HSE06 (relaxed in HSE06) predicts that V_O defect in amorphous InGaZnO4 generated with a cooling rate of 3 K/ps (168-atom cell, configuration 7, Fermi energy at the conduction band edge, ½O2 reference) (remark: a learned potential made the glass; not checked against measurements) has a lowest formation energy plus long-range migration barrier (charge +2) of 4.11 eV.